First-principles data

Ca2MgZnBi4 (space group C2), Au substitutional on Zn (AuZn), 1 of 4 replaced | r2SCAN+SOC | DOS near E_F (about ±0.4 eV) 0.194 states/eV per atom
CrMo2CN2 (space group P-6m2), (11-20)-oriented surface, film thickness 5.6 Å | GGA-PBEsol | surface energy γ 2.9 J/m2
InGa7P8 (space group Amm2), Se substitutional on P (SeP) (site 3 of 4), 1 of 16 replaced | r²SCAN | calculated widest gap in the density of states around E_F 1.430 eV | calculated energy separation between the highest filled and lowest empty states 0.000 eV
HfZrVS6, Ta substituting for V in a sheet, 1 in 4 | PBEsol+DMFT | largest screened d-shell local moment in the paramagnetic phase 1.357 Bohr magnetons | maximum equal-time d-shell moment 2.010 Bohr magnetons